Simulation summary

We ran r2SCAN+rVV10 on Pt on Al's site in GaAlSb2 in P-4m2 (an ordered alloy) and found that its Bader charge of the Pt atom (defect charge -2) is -0.87 e.

When an interstitial Pt atom (Pt_i) in C-type scandium oxide is calculated with r²SCAN (remark: the guest may have taken a host atom's site), the Bader charge of the Pt atom (defect charge -2) is -0.97 e.